{"compound": "amorphous SiO₂ with 4.1 OH/nm²", "system": "reaction [C2H3O2]* + Hf(MeCp)2Me(OMe) → Me* + [C2H3O2]Hf(MeCp)2(OMe) (Hf(MeCp)2Me(OMe) = methoxo(methyl)bis(methylcyclopentadienyl)hafnium) at a full inhibitor layer of acetic acid (bound by AcOH + OH* → C2H3O2* + H2O; 3.4 per nm²), surface cell area 1.45 nm²", "method": "optB88-vdW//r²SCAN+rVV10", "remark": "not checked against measurements; one patch of a glass that a learned potential made; the separated products may be too high; the slab has a lower form", "reaction energy to the fully separated products, referenced to the separated reactants [eV]": -0.67}
{"compound": "bare (1̄11) surface of monoclinic HfO₂", "system": "surface Hf atom (bonded to 6 O, and to N of the adsorbate; 1.3 Å below the adsorbate-free surface's top heavy atom) beside intact adsorbed pyridine, 0.76 nm⁻² coverage", "method": "r²SCAN+rVV10", "shortest Hf-O bond distance [Å]": 2.07, "longest Hf-O bond distance [Å]": 2.21, "Hf–N bond length to the adsorbate [Å]": 2.37}
{"compound": "a-InGaZnO₄ at a low density of 4.75 g/cm³", "system": "O atom (bonded to 1 In and 3 Zn; 3.67 Å from the defect) at an O vacancy holding one H (charge +1; as H on metal; the missing O was bonded to 2 Ga and 1 Zn; nearest metals Zn at 2.0 Å, Ga at 2.5 Å, Ga at 3.3 Å, In at 3.6 Å and In at 3.7 Å)", "method": "r2SCAN meta-GGA", "remark": "such values missed their lab check; a learned potential made the glass; includes a lasting rearrangement of the glass", "NQCC C_Q for ¹⁷O [MHz]": -3.07, "electric field gradient asymmetry parameter": 0.78}
{"compound": "wurtzite Al₀.₇₅Sc₀.₂₅N with Mg on 2.08% of the cation sites and O on 2.08% of the anion sites", "system": "zero stress, single Al₃₅Sc₁₂MgN₄₇O SQS, lowest-energy unconstrained switching path found, 48 f.u. reversed", "method": "DFT (PBEsol)", "remark": "not checked against measurements", "energy barrier for polarization reversal [meV per formula unit]": 71.5}
{"compound": "the gas-phase dissociation AlH3(CO) → AlH2(CO) + H", "method": "B2GP-PLYP-D3(BJ)//ωB97X-D3(BJ)", "remark": "not checked against measurements", "BDE at 0 K [eV]": 3.15}
{"compound": "diamond cubic Si", "system": "complex of Zn at a substitutional site and Zn at a substitutional site, charge +1, spin 1/2, about C2h symmetry, nucleus: Si with 4 Si at 2.33 to 2.36 Å, 3.81 Å from the atom with the most spin, mean of 4 alike", "method": "HSE06 hybrid DFT", "remark": "probably depends on the cell's size; sensitive to the k-mesh; the isotropic part lacks core polarization", "smallest-magnitude principal value of the ²⁹Si hyperfine tensor [MHz]": -2.65, "middle principal silicon-29 HFC value by magnitude [MHz]": 3.06, "²⁹Si HF tensor principal value A_ii (largest in magnitude) [MHz]": 3.33}
{"compound": "the reaction NH2NH* → NHNH* + H* on Ru(0001) precovered with 9.8 F per nm²", "system": "1.02 nm² cell", "method": "rev-vdW-DF2", "remark": "not checked against measurements", "reaction energy at infinite separation of the adsorbed species [eV]": 0.96}
{"compound": "the aqueous cleavage of the Ge-Ge bond of GeH2(GeH3)-GeH3 (a cluster model of germanium) by OH⁻", "system": "3 further explicit waters, etchant at 1 mol/L, direct path with no adduct", "method": "ωB97M-V/C-PCM//B3LYP-D4", "remark": "this method missed its lab check; ωB97M-V's barriers for Ge and SiGe are far above those from measured etch rates", "Gibbs free energy barrier at 25 °C (largest rise from the reactants or any preceding minimum) [kJ mol⁻¹]": 101.6, "log₁₀(k_TST/s⁻¹) per bond (25 °C, [etchant] = 1 M)": -5.0}
{"compound": "aqueous etch step in which H₃PO₄ breaks the Si-O bond in borosilicate glass modeled as the cluster SiF₃-OB(OH)₃⁻", "system": "3 additional explicit H₂O, etchant at 1 mol L⁻¹, associative reaction path", "method": "PBE0-D3(BJ)/SMD//B3LYP-D4", "remark": "this method missed its lab check; the change with temperature is unreliable", "log₁₀(k_TST/s⁻¹) per bond (80 °C, [etchant] = 1 M)": 8.0, "log₁₀(k_TST/s⁻¹) per bond (160 °C, [etchant] = 1 M)": 6.7}
{"compound": "gas-phase dissociative electron attachment e⁻ + AlMe2(OSiMe3) → AlMe(OSiMe3)⁻ + CH3", "method": "PBE0-D3(BJ)//ωB97X-D3(BJ)", "remark": "not checked against measurements", "thermodynamic threshold energy at 0 K [eV]": 2.35}
{"compound": "MoO₂Cl₂* → MoO₂Cl* + Cl* on the Mo/N-terminated β-Mo₂N(001) surface", "method": "optB88-vdW//rev-vdW-DF2", "remark": "this method puts whole depositions too far uphill", "reaction energy at infinite separation of the adsorbed species [eV]": 0.33}
{"compound": "aqueous-phase hydrolysis of the Sc-O linkage by water in the Sc(OH)₂(H₂O)-OSc(OH)₂(H₂O) cluster representing Sc₂O₃", "system": "neat H₂O, hydrolytic route, 3 added explicit H₂O", "method": "ωB97M-V/SMD//B3LYP-D4", "remark": "this method missed its lab check; the metal has fewer neighbors than in many solids, so may react far more easily than its film; the metal may hold too few waters; ωB97M-V's barriers on metals are below measured ones; forms with a further bridge, which can be much lower, were left out", "Gibbs free energy barrier at 25 °C (largest rise from the reactants or any preceding minimum) [kJ mol⁻¹]": 45.8, "log10 of the per-bond transition state theory rate in s⁻¹ at 25 °C in pure H2O": 4.8}
{"compound": "amorphous In-Ga oxide (In:Ga = 1:1)", "system": "Ga atom (bonded to 4 O; 3.23 Å from the defect) at an O vacancy (charge 0; the missing O was bonded to 2 In and 1 Ga; nearest metals Ga at 1.5 Å, In at 1.7 Å, In at 2.7 Å, Ga at 3.1 Å and Ga at 3.2 Å)", "method": "r2SCAN meta-GGA", "remark": "not checked against measurements; a learned potential made the glass; with the core hole its sign may differ", "Ga 1s XPS binding energy shift (initial-state approximation) referenced to the mean of all Ga sites in the defect-free film [eV]": 0.06, "Ga 1s binding energy shift in the initial-state approximation, relative to the same atom without the defect [eV]": 0.16}
{"compound": "m-Hf₀.₅Zr₀.₅O₂ (space group P21/c) with uncompensated oxygen vacancies at 1.56% of oxygen sites", "system": "lattice-matched to the polar phase's (001) plane under -2% biaxial strain, own minimum-energy orientation, cation disorder from a single Hf₁₆Zr₁₆O₆₃ SQS", "method": "r²SCAN+rVV10", "remark": "not checked against measurements", "film energy relative to the polar orthorhombic phase (Pca2_1) film [meV per formula unit]": -25.0}
{"compound": "PdAl", "space_group": "P2₁3", "system": "at the r2SCAN equilibrium geometry", "method": "r²SCAN with spin–orbit coupling + Boltzmann transport with a constant relaxation time", "remark": "the same calculation in r2SCAN missed its lab check on Hall coefficients for a constant mean free path", "ordinary R_H at 295 K (low-field limit, negative if electron-like) [×10⁻¹⁰ m³/C]": 2.27}
{"compound": "MgCd", "space_group": "Pmma", "system": "r2SCAN structure, axes b < a < c", "method": "r²SCAN with spin–orbit coupling", "product of bulk resistivity and electron mean free path for current along a, with constant mean free path [×10⁻¹⁶ Ω m²]": 13.2, "ρ₀λ product along b (constant mean free path approximation) [×10⁻¹⁶ Ω m²]": 11.3, "ρ₀λ product along c (constant mean free path approximation) [×10⁻¹⁶ Ω m²]": 15.4, "resistivity-mean free path product ρλ in the constant-λ approximation (from the orientationally averaged conductivity) [×10⁻¹⁶ Ω m²]": 13.1}
{"compound": "pristine Cu(111)", "system": "ordered monolayer of the amine C10H6F17N (R-NH2 → RNH2*, R = 1H,1H,2H,2H-perfluorodecyl), coverage 3.64 molecules nm⁻², 2 per surface cell", "method": "r²SCAN+rVV10 on rev-vdW-DF2 geometries", "remark": "not checked against measurements", "reaction energy per molecule relative to the uncoated surface and gas-phase molecules (negative = favorable) [eV]": -1.62, "substrate workfunction (WF) before SAM deposition [eV]": 4.93}
{"compound": "SiGe model cluster SiH₂F-GeH₃ at the second intermediate of its silicon–germanium bond cleavage by HF in aqueous medium", "system": "3 further explicit waters, etchant at 1 mol/L, associative path; at this point: with the bond broken and a new group on the center", "method": "B3LYP-D4/C-PCM", "Si–Ge(leaving group) distance [Å]": 3.638}
{"compound": "C₆H₆ adsorbate on the silicon-terminated (112) face of tetragonal-phase WSi₂", "method": "r²SCAN+rVV10//rev-vdW-DF2", "remark": "the same calculation in rev-vdW-DF2 missed its lab check on binding energies", "adsorption free energy in the harmonic approximation at 200 °C and 10 Pa [eV]": 0.18, "adsorption free energy in the harmonic approximation at 300 °C and 10 Pa [eV]": 0.44, "adsorption free energy in the harmonic approximation at 400 °C and 10 Pa [eV]": 0.70}
{"compound": "single Cu adatom on a monolayer of Cu adopting the in-plane lattice of W(110)", "method": "transition-state theory on PBEsol with r²SCAN+rVV10's prefactor", "remark": "not checked against measurements; the added element's arrangement is assumed", "rate constant k_hop(25 °C) per path, easiest direction [s⁻¹]": 3.2e+07, "rate constant k_hop(100 °C) per path, easiest direction [s⁻¹]": 3e+08, "rate constant k_hop(250 °C) per path, easiest direction [s⁻¹]": 3.8e+09, "rate constant k_hop(400 °C) per path, easiest direction [s⁻¹]": 1.6e+10}
{"compound": "the gas-phase dissociative electron attachment e⁻ + CHF2CF2CH2F → CHF2CF2 + CH2F⁻", "system": "parent molecule: 1,1,2,2,3-pentafluoropropane", "method": "PBE0-D3(BJ)//ωB97X-D3(BJ)", "remark": "not checked against measurements", "thermodynamic threshold energy at 0 K [eV]": 3.81}
{"compound": "hydroxyl-covered (0001) face of alpha-Al₂O₃ with 15.3 bridged OH groups/nm²", "system": "band of the Mo-O stretch of O bonded to two Al and Mo (mixed with the skeletal bend at Al bonded to six O; one mode per cell) at the reacting site after the step O-H* + MoOCl4 → O-MoOCl3* + HCl, 1.4 nm² surface cell", "method": "DFT (PBEsol)", "remark": "the product may have lower forms", "mean bond distance of the stretching bonds [Å]": 1.879}